Calculations on Im-3m V(110) on P-3m1 La2O3(0001) with r2SCAN+rVV10 with HSE06 band edges (remark: this method failed a lab check: a barrier's change between two metals on one substrate) yield a Schottky barrier to the conduction band of 1.04 eV and a Schottky barrier to the valence band of 4.23 eV.